First-principles data

transition state for diffusion of H into the Si/Ti-terminated C54-TiSi2(131) surface, axes a < b < c, 1.4 H atoms/nm², between its most stable site on the surface and that up to 2.15 Å deep
functional: rev-vdW-DF2
lower of the two H vibrational frequencies perpendicular to the path (host atoms fixed): 550 1/cm
upper transverse-mode frequency of hydrogen in the rigid-lattice approximation: 1457 1/cm

transition state for H diffusion into Ru(10$\bar{1}$0), end states: most stable surface site and most stable subsurface site down to 2.15 Å, moving atom: the most weakly adsorbed of 7 H per cell (10.1 nm⁻²), others remain adsorbed
functional: rev-vdW-DF2
lower of the two H vibrational frequencies perpendicular to the path (host atoms fixed): 1564 1/cm
upper transverse-mode frequency of hydrogen in the rigid-lattice approximation: 1677 1/cm

interstitial hydrogen just below the titanium (0001) surface, 1.9 hydrogen atoms per nm², in the most stable of the sites lying 2.15 to 4.3 Å under the surface
functional: rev-vdW-DF2
remark: magnetic, but relaxed without spin
H vibrational frequency (lowest of three modes, frozen lattice): 859 1/cm
frequency ν of the second stiffest of the three localized H modes with the host held fixed: 865 1/cm
vibrational wavenumber of H in the frozen host (highest of its three modes): 983 1/cm